1. rhombohedral Na2 P2 Th1 (R-3m): r2SCAN meta-GGA density 4.47 g cm⁻³, energy relative to the most stable decomposition products 72 meV per atom, E_coh 3.95 eV/atom
2. aluminum-doped 4H-SiC with a doping concentration of 10^20.4 cm⁻³, grown at 2200 °C, an anion share of 0.9 and a hydrogen pressure of 10^−1 bar: HSE06 defect energies in mass action (remark: hydrogen from H2 or its compound with the anion, whichever gives it the lower chemical potential) common logarithm of the number of holes per cubic centimeter 19.55, chemical-potential supersaturation 0.113 eV
3. ScNi3Ru3P4 (P-6m2), (10-11) surface: RPBE RPBE E_ads(CO, molecular) -1.70 eV, DFT-RPBE energy of side-by-side CO dissociation products -0.71 eV
4. RbGaH2 (Cmcm): r2SCAN meta-GGA total magnetic moment per atom 0.0 μ_B/atom
5. rhombohedral Bi5 Cs4 Te10 (R-3m), (0001) surface plane: r2SCAN meta-GGA WF 6.0 eV
6. +1.5%-strained H3CO–Si–Si(O)–Br dimer configuration: r²SCAN ΔSCF with a full core hole O 1s core-level shift -0.63 eV, ΔBE(Si 2p, left atom) 0.73 eV, Si 2p chemical shift for the right-hand atom 1.23 eV
7. BaY2In3 (P4/mmm): DFT (PBE) ΔEf -0.5 eV/atom
8. trigonal As1 B4 P3 (P3m1): r2SCAN meta-GGA Debye-averaged speed of sound 7.37 km/s, longitudinal sound velocity along the fastest direction 10.94 km/s, speed of the slowest acoustic mode in its slowest direction 6.29 km/s, acoustic impedance Z (polycrystal) 37.0 MRayl, Cahill minimum thermal conductivity κ_min at 300 K 1.59 W m⁻¹ K⁻¹
9. orthorhombic Al1 Ba1 Pd1 (Cmcm): r2SCAN meta-GGA ΔEf -0.6 eV/atom
10. rhombohedral Ac1 Na1 Te2 (R-3m): r²SCAN+rVV10 density 5.77 g cm⁻³, energy relative to the most stable decomposition products -18 meV per atom, E_coh 4.13 eV/atom
11. orthorhombic Ge1 In1 La1 Pt1 (Immm): r2SCAN meta-GGA total magnetic moment per atom 0.0 μ_B/atom
12. tetragonal B1 Bi1 Pt3 (P4mm): DFT (PBE) total magnetic moment per atom 0.0 μ_B/atom